Calculated properties

OH-terminated amorphous SiO2 (4.1 OH nm⁻²), reaction O-H* + TiCl4 → O-TiCl3* + HCl at a full inhibitor layer of bis(dimethylamino)dimethylsilane (bound by SiMe2(NMe2)2 + H* → SiC4H12N* + C2H7N; 2.1 per nm²), less one molecule per cell,, 1.45 nm² supercell, gas pressure 10 Pa by transition-state theory on r2SCAN+rVV10 (remark: not checked against measurements; a higher saddle may lie on the way; an unconfirmed saddle; one patch of a glass that a learned potential made; the reference layer relaxed to a lower form; the slab has a lower form; with estimated vibrations) → log10 of the net rate per site in s⁻¹ at 150 °C, for this reaction in the absence of competing ones 0.9, log10 of the net rate per site in s⁻¹ at 250 °C, for this reaction in the absence of competing ones 0.7, log10 of the net rate per site in s⁻¹ at 350 °C, for this reaction in the absence of competing ones 0.6
amorphous Si3N4 with 4.3 NH2 and 4.3 NH per nm², reaction [C5H7O2]* + Ru(C6H6)(chd) → [C5H7O2]Ru(C6H6)* + chd (Ru(C6H6)(chd) = (benzene)(1,3-cyclohexadiene)ruthenium) at a full inhibitor layer of acetylacetone (enol) (bound by Hacac + NH2* → C5H7O2* + NH3; 3.4 per nm²), 1.16 nm² cell, gas at 10 Pa by transition-state theory on optB88-vdW//r2SCAN+rVV10 (remark: not checked against measurements; from a constrained structure, not a true saddle; its edge-sharing tetrahedra may be unusually reactive; one patch of a glass that a learned potential made; the products lie above the transition state; the slab has a lower form; with estimated vibrations) → log10 of the net rate per site in s⁻¹ at 150 °C, for this reaction in the absence of competing ones -27.9, log10 of the net rate per site in s⁻¹ at 250 °C, for this reaction in the absence of competing ones -22.2, log10 of the net rate per site in s⁻¹ at 350 °C, for this reaction in the absence of competing ones -18.4